{"formula": "BaCa2Pt9", "sg": "R-3m", "xc": "DFT-r2SCAN", "barium 5p occupation number per atom": 6.0, "barium 5p band centre (filled states only, Fermi level at zero) [eV]": -12.75, "platinum 5d occupation number per atom": 9.1, "platinum 5d band centre (filled states only, Fermi level at zero) [eV]": -3.14}
{"formula": "Na3PdGa3O8", "sg": "R-3m", "xc": "DFT-r2SCAN", "palladium 4d occupation number per atom": 7.9, "centroid of the occupied Pd 4d PDOS (E_VBM = 0) [eV]": -3.33, "gallium 4s occupation number per atom": 0.5, "centroid of the occupied Ga 4s PDOS (E_VBM = 0) [eV]": -5.23, "gallium 4p occupation number per atom": 0.7, "centroid of the occupied Ga 4p PDOS (E_VBM = 0) [eV]": -3.43}
{"formula": "BaScBS4", "sg": "P21/m", "xc": "DFT-r2SCAN", "barium 5p occupation number per atom": 6.0, "centroid of the occupied Ba 5p PDOS (E_VBM = 0) [eV]": -12.85, "scandium 3d occupation number per atom": 1.5, "boron 2p occupation number per atom": 2.3, "sulfur 3p occupation number per atom": 4.8, "centroid of the occupied S 3p PDOS (E_VBM = 0) [eV]": -2.74}
{"formula": "Zr2SnSb2", "sg": "P4/mbm", "xc": "DFT-r2SCAN", "zirconium 4d occupation number per atom": 3.2, "zirconium 4d band centre (filled states only, Fermi level at zero) [eV]": -2.25, "tin 5s occupation number per atom": 1.5, "tin 5s band centre (filled states only, Fermi level at zero) [eV]": -7.34, "tin 5p occupation number per atom": 2.5, "tin 5p band centre (filled states only, Fermi level at zero) [eV]": -2.60}
{"formula": "NiMnNp2S5", "sg": "Cmc21", "xc": "DFT-r2SCAN", "nickel 3d occupation number per atom": 8.6, "nickel 3d band centre (filled states only, Fermi level at zero) [eV]": -2.49, "manganese 3d occupation number per atom": 5.3, "manganese 3d band centre (filled states only, Fermi level at zero) [eV]": -3.38, "neptunium 6d occupation number per atom": 2.1, "neptunium 5f occupation number per atom": 4.1}
{"formula": "YBi2TaO8", "sg": "Cmmm", "xc": "DFT-r2SCAN", "yttrium 4d occupation number per atom": 1.1, "yttrium 4d band centre (filled states only, Fermi level at zero) [eV]": -3.85, "bismuth 6s occupation number per atom": 1.5, "bismuth 6s band centre (filled states only, Fermi level at zero) [eV]": -8.95, "bismuth 6p occupation number per atom": 1.1, "bismuth 6p band centre (filled states only, Fermi level at zero) [eV]": -5.18}
{"formula": "Y2Rh5Sb3", "sg": "Cmc21", "xc": "DFT-r2SCAN", "yttrium 4d occupation number per atom": 2.1, "yttrium 4d band centre (filled states only, Fermi level at zero) [eV]": -2.72, "rhodium 4d occupation number per atom": 8.5, "rhodium 4d band centre (filled states only, Fermi level at zero) [eV]": -2.42, "antimony 5s occupation number per atom": 1.4, "antimony 5s band centre (filled states only, Fermi level at zero) [eV]": -10.57}
{"formula": "Sc2Pd9In", "sg": "P4/mmm", "xc": "DFT-r2SCAN", "indium 5p occupation number per atom": 1.9, "indium 5p band centre (filled states only, Fermi level at zero) [eV]": -3.71}